compound & space group & case & functional & remark & result \\
\hline
adsorbate layer of SiH on Mo$_{5}$Si$_{3}$(110) with Si termination & - & in-plane cell area 1.01 nm² & rev-vdW-DF2 & not checked against measurements & average formation energy per adsorbed species at 12.9 per square nanometre, relative to SiH$_{4}$ and H$_{2}$ in the gas phase -0.18 eV \\
phosphosilicate glass with one P to eight Si (modelled as Si32P4O74) & - & reaction Si-O + NH3 → Si-NH2 + H-O of one molecule with one Si-O bond, at one 1.63 Å bond picked for a low transition state and for a low product, with the attacked Si bonded to 4 O, and the leaving O to 1 P and 1 Si at an angle of 155° to the bond, in the product & r2SCAN+rVV10 & the glass is a bond-switching model & net atomic charge on the attacked Si (Bader) 3.22 e; leaving O Bader charge -1.47 e; net Bader charge on the reacting molecule's N -1.64 e; Bader charge on the transferred H atom 0.70 e \\
copper (100) surface, bare before adsorption, with 15.8 × 10¹⁴ Cl atoms/cm² adsorbed & - & surface area of 1.01 nm² per cell & r2SCAN+rVV10 & a rebuilt layer, which a real surface needn't reach & avg. Bader partial charge, added Cl on 3 Cu -0.55 e; d(Cl-Cu), mean for added Cl bonded to 3 Cu 2.331 Å \\
hydroxylated m-ZrO$_{2}$($\bar{1}$11) slab carrying 4.5 bridging OH per nm² & - & reaction O-H* + Ru(EtCp)2 → O-Ru(EtCp)* + EtCpH (Ru(EtCp)2 = bis(ethylcyclopentadienyl)ruthenium) at a full inhibitor layer of butanal (bound by butanal + H* → C4H9O*; 3.0 per nm²), 1.33 nm² periodic slab, gas held at 10 Pa & transition-state theory on HSE06-D3(BJ)//r2SCAN+rVV10 & not checked against measurements; from a constrained structure, not a true saddle; the final products' energy is unknown; with estimated vibrations & lg(r$_{net}$ / s⁻¹) per site, competing pathways excluded, T = 150 °C -42.4; lg(r$_{net}$ / s⁻¹) per site, competing pathways excluded, T = 250 °C -34.7; lg(r$_{net}$ / s⁻¹) per site, competing pathways excluded, T = 350 °C -29.4 \\
methylated amorphous SiO2 (a model of SiOCH), with 2.8 Si-CH3 and 1.4 OH per nm² & - & inhibitor layer of ethanol (bound by EtOH → C2H5O* + H*, opening a bond of the surface), 1.45 nm² cell & HSE06-D3(BJ)//r2SCAN+rVV10 & r2SCAN+rVV10 missed its lab check on layers' densities and losses; one patch of a glass that a learned potential made; sensitive to the site; the slab may have a lower form; this layer may not form & saturation coverage θ$_{sat}$ (filled until no sites remain or further molecules gain over 0.8 eV less than the first) 3.4 molecules per nm² \\
Si & - & ($\mathrm{Sb_{Si}}$ + $\mathrm{B_{Si}}$) complex, charge 0, atom: B with 3 Si at 2.07 to 2.08 Å and 1 Sb at 2.31 Å, part of the defect & r2SCAN ΔSCF & such values missed their lab check, which had only other elements; one k-point can split like atoms by about 0.3 eV & B 1s core-level binding energy shift relative to substitutional B on the Si site in charge state -1 0.70 eV; initial-state component of the B 1s XPS chemical shift, referenced to boron substituting for silicon in the -1 charge state 0.73 eV; core-hole screening contribution to the B 1s binding-energy shift with respect to substitutional B_Si with charge -1 -0.03 eV \\
transformation of Si(NH$_{2}$)$_{2}$(OSiH$_{3}$)(NHSiH$_{3}$) plus H$_{2}$O into SiH$_{3}$(NH$_{2}$) plus Si(OH)(NH$_{2}$)$_{2}$(OSiH$_{3}$) under aqueous conditions & - & purely implicit solvation in pure water, undissociated molecules at 1 M & r2SCAN-D4/SMD//B3LYP-D4 & checked against only a few measurements & ΔG at 25 °C -39.3 kJ/mol \\
crystalline ScF$_{3}$ & Pm-3m & etch reaction ScF3(s) + 2 NH3(g) → ScF3(NH3)2(g) & ωB97M-V//r2SCAN+rVV10 & only r2SCAN+rVV10 has a lab check's verdict & overall energy of reaction per atom etched 1.23 eV \\
MoO$_{2}$Cl$_{2}$(a) → MoO$_{2}$Cl(a) + Cl(a) on Si-terminated t-MoSi$_{2}$(112) predosed to a coverage of 7.3 H atoms/nm² & - & in-plane cell area 1.24 nm² & r2SCAN+rVV10//rev-vdW-DF2 & the same calculation in rev-vdW-DF2 missed its lab check on clean surfaces' barriers; the surface itself rearranges; the layer rearranges into a higher form than its reference, and a lower one may exist & apparent activation energy relative to the gas-phase reactant -3.24 eV; ΔΔE_TS (covered − clean, each vs. gas phase) 0.03 eV \\
amorphous indium-zinc oxide (1:2 In:Zn) & - & O atom (neighbours Zn at 2.00 Å (which has 4 O), Zn at 2.04 Å (5 O), In at 2.10 Å (4 O), In at 2.24 Å (6 O); H at 2.29 Å; 2.29 Å from the defect) at an O vacancy holding two H (charge +1; as two H on metals; the missing O was bonded to 2 In and 2 Zn; nearest metals Zn at 1.9 Å, In at 2.1 Å, In at 2.3 Å, Zn at 3.0 Å and Zn at 3.4 Å) & LAK on r2SCAN geometries & a learned potential made the glass; this form is never the stable one in HSE06 & N$_{s}$↑ − N$_{s}$↓ in the atom's PAW sphere 0.005 electrons; p spin population ρ$_{p}$ inside the atom's PAW sphere 0.106 electrons \\
polar o-Hf$_{0.5}$Zr$_{0.5}$O$_{2}$ with 12.5% of the cations replaced by Y and 3.12% of the O sites left vacant as compensation & - & σ = 0, Hf$_{14}$Zr$_{14}$Y$_{4}$O$_{62}$ SQS (one configuration), monodomain, direction 1 = longest axis, direction 3 = +P defined from the fluorite structure & DFT-HSE06 & not checked against measurements; functionals disagree widely & e33 piezoelectric coefficient -0.42 C m⁻² \\
OH-terminated amorphous HfO$_{2}$ (6.7 OH nm⁻²) & - & reaction O-H* + MoCl5 → O-MoCl4* + HCl at a full inhibitor layer of 3-hexyne (bound by hexyne + H* → C6H11*; 2.5 per nm²), A = 1.19 nm² per cell & r2SCAN+rVV10 & not checked against measurements; one patch of a glass that a learned potential made & reaction energy between isolated reactants and isolated products -0.17 eV \\
4H-SiC (P63mc) at a substitutional Sb doping level of 7.6×10²⁰/cm³ (1.56% of C lattice sites) & - & periodic array of neutral dopants, site beside 4 Si (hexagonal), at the undoped r2SCAN lattice, a competing form, moved to the site beside 4 Si (quasi-cubic), site symmetry 3m & DFT-r2SCAN & not checked against measurements & relative energy ΔE with respect to the lowest-energy configuration of site symmetry 3m 0.04 eV; average bond length around Sb 2.316 Å; distance of Sb from the ideal lattice position 0.04 Å \\
gas-phase reaction Si(CH2Ph)Cl3 → SiCl3 + CH2Ph & - & - & a collision-limit estimate on ωB97M-V//PBE0-D3(BJ) & not checked against measurements & log10 of an upper bound on the high-pressure rate constant in s⁻¹ at 200 °C -18.3; log10 of an upper bound on the high-pressure rate constant in s⁻¹ at 300 °C -11.6; log10 of an upper bound on the high-pressure rate constant in s⁻¹ at 400 °C -6.8 \\
beta-Si$_{3}$N$_{4}$ & - & $\mathrm{O_{i}}$ center, net spin moment: 1 μB for charge +1, 0 μB for charge 0, metastable defect configuration for charge 0 & DFT-r2SCAN & such energies were too low in their lab check & vertical PL energy, conduction band electron captured by the defect at q = +1 3.78 eV; vertical photoionization energy for hole emission from charge state +1 1.21 eV \\
[TaO(NH$_{3}$)(OH)$_{3}$(H$_{2}$O)] in water & - & distorted octahedral, S = 0 & B3LYP-D4/C-PCM with no outer waters & - & oxygen–hydrogen bond length for the most positive hydrogen 0.971 Å; zero-point energy 271.9 kJ/mol; coordination number of the Ta center 6 \\